First-principles data

Compound, Case, Method, Remark, Result
the reaction Ru(CH2CHCHCH2)(PhEt)* → Ru(CH2CHCHCH)(PhEt)* + H* on Ru(0001), PhEt: ethylbenzene, RPBE//rev-vdW-DF2, -, E_TS − E(gas-phase reactant) -0.15 eV
reaction NiCp(NO)* → Ni(Cp)* + NO* on Al/Ni-terminated NiAl(110) precovered with 6.4 CH3 per nm², simulation cell of 0.94 nm² in the surface plane, RPBE//rev-vdW-DF2, the saddle has no imaginary mode on a rigid slab, "E_TS − E(gas-phase reactant) 1.34 eV; transition-state energy relative to that on the clean surface, both referenced to the gas phase 1.25 eV"
HI* → H* + I* on Cl-precovered Ir(111) (7.8 Cl/nm²), simulation cell of 1.03 nm² in the surface plane, optB88-vdW//rev-vdW-DF2, the same calculation in rev-vdW-DF2 missed its lab check on clean surfaces' barriers; the search may have missed a lower arrangement of the layer; any barrier to entering the layer is left out, E_TS − E(gas-phase reactant) -0.19 eV
the reaction Si3H8* → SiH3SiH2SiH2* + H* on Si-terminated MnP-type RhSi(011) (axes b < a < c) precovered with 4.4 CH2CHCH2 per nm², 1.58 nm² cell, RPBE//rev-vdW-DF2, "the layer rearranges into a higher form than its reference, and a lower one may exist", E_TS − E(gas-phase reactant) 2.72 eV
the reaction N2H4* → NH2NH* + H* on Mo(110) precovered with 1.1 C6H6 per nm², 1.75 nm² cell, optB88-vdW//rev-vdW-DF2, the same calculation in rev-vdW-DF2 missed its lab check on clean surfaces' barriers; any barrier to entering the layer is left out, E_TS − E(gas-phase reactant) -0.99 eV
reaction HCOOH* → HCO* + OH* on Rh(211) precovered with 1.7 (Cp) per nm², simulation cell of 1.78 nm² in the surface plane, rev-vdW-DF2, this method missed its lab check on clean surfaces' barriers; the search may have missed a lower arrangement of the layer; any barrier to entering the layer is left out, E_TS − E(gas-phase reactant) -0.36 eV
Si3H8* → SiH3SiH2SiH2* + H* on Si-terminated C54-TiSi2(111) with preadsorbed CH3 at 10.3 nm⁻², simulation cell of 1.36 nm² in the surface plane, RPBE//rev-vdW-DF2, "the layer has a lower arrangement that the search missed; the surface itself rearranges; the layer rearranges into a lower form than its reference; may include a further rebuilding of the surface; the barrier may be too low, as DFT didn't follow the whole path", E_TS − E(gas-phase reactant) 2.38 eV
dissociation of adsorbed Co(CO)4 into adsorbed Co(CO)3 and CO on the Co/Si-terminated CoSi(100) surface bearing 6.8 Cl atoms per nm², simulation cell of 1.17 nm² in the surface plane, rev-vdW-DF2, "this method missed its lab check on clean surfaces' barriers; the surface itself rearranges; the layer rearranges into a higher form than its reference, and a lower one may exist", E_TS − E(gas-phase reactant) -1.85 eV
"Si2H6* → SiH3SiH2* + H* on F-precovered, Si-terminated Mo3Si(110) (17.7 F/nm²)", simulation cell of 1.35 nm² in the surface plane, r²SCAN+rVV10//rev-vdW-DF2, "the same calculation in rev-vdW-DF2 missed its lab check on clean surfaces' barriers; the surface itself rearranges; the layer rearranges into a higher form than its reference, and a lower one may exist", E_TS − E(gas-phase reactant) 2.46 eV
"TiI4* → TiI3* + I* on H-precovered, Al-terminated Al3Ti(110) (17.1 H/nm²)", simulation cell of 1.4 nm² in the surface plane, rev-vdW-DF2, this method missed its lab check on clean surfaces' barriers; the search may have missed a lower arrangement of the layer, "E_TS − E(gas-phase reactant) -1.32 eV; transition-state energy relative to that on the clean surface, both referenced to the gas phase 1.03 eV"
splitting of surface-bound MoO2Br2 into adsorbed MoOBr2 and one oxygen adatom on the silicon-terminated (112) face of tetragonal MoSi2 precovered with 6.5 bromine atoms per square nanometer, simulation cell of 1.24 nm² in the surface plane, rev-vdW-DF2, this method missed its lab check on clean surfaces' barriers; the layer has a lower arrangement that the search missed; the saddle has no imaginary mode on a rigid slab; the surface itself rearranges, "E_TS − E(gas-phase reactant) -0.80 eV; transition-state energy relative to that on the clean surface, both referenced to the gas phase 1.96 eV"
splitting of surface-bound W(CH3)6 into adsorbed W(CH2)(CH3)5 and one hydrogen adatom on the silicon-terminated (112) face of tetragonal WSi2 precovered with 6.4 chlorine atoms per square nanometer, simulation cell of 1.24 nm² in the surface plane, RPBE//rev-vdW-DF2, "the layer has a lower arrangement that the search missed; the surface itself rearranges; the layer rearranges into a higher form than its reference, and a lower one may exist; may include a further rebuilding of the surface; only an estimate, as no saddle converged", E_TS − E(gas-phase reactant) 2.54 eV
reaction Ru(Me-amd)2(CO)2* → Ru(CH3NC(CH3)NCH2)(Me-amd)(CO)2* + H* on Al-terminated RuAl(100) precovered with 14.9 Al per nm², "1.61 nm² cell, Me-amd: N,N'-dimethylacetamidinate", RPBE//rev-vdW-DF2, the surface itself rearranges; the layer is metastable, E_TS − E(gas-phase reactant) 1.72 eV
the reaction Ni(iPr-amd)2* → Ni(CH3CH(CH3)NC(CH2)NCH(CH3)CH3)(iPr-amd)* + H* on Ni/Si-terminated NiSi(111) precovered with 3.9 CH3 per nm², "1.54 nm² cell, iPr-amd: N,N'-diisopropylacetamidinate", r²SCAN+rVV10//rev-vdW-DF2, "the same calculation in rev-vdW-DF2 missed its lab check on clean surfaces' barriers; the surface itself rearranges; the layer rearranges into a higher form than its reference, and a lower one may exist", E_TS − E(gas-phase reactant) 0.10 eV
the reaction SiHCl3* → SiCl3* + H* on Si-terminated NbSi2(10-12) precovered with 5.2 I per nm², 1.53 nm² cell, r²SCAN+rVV10//rev-vdW-DF2, the same calculation in rev-vdW-DF2 missed its lab check on clean surfaces' barriers, E_TS − E(gas-phase reactant) 0.46 eV
reaction Co(iPr-dad)2* → Co(CH3CH(CH3)NCHCNCH(CH3)CH3)(iPr-dad)* + H* on Si-terminated CoSi2(111) precovered with 0.7 iPr-dad per nm², "1.49 nm² cell, iPr-dad: 1,4-diisopropyl-1,4-diazabutadiene", RPBE//rev-vdW-DF2, any barrier to entering the layer is left out, E_TS − E(gas-phase reactant) 2.46 eV
reaction AlH3(N(CH3)3)* → AlH3* + N(CH3)3* on Al/Ir-terminated IrAl(110) precovered with 6.8 Cl per nm², simulation cell of 1.02 nm² in the surface plane, r²SCAN+rVV10//rev-vdW-DF2, the same calculation in rev-vdW-DF2 missed its lab check on clean surfaces' barriers; any barrier to entering the layer is left out, E_TS − E(gas-phase reactant) -2.60 eV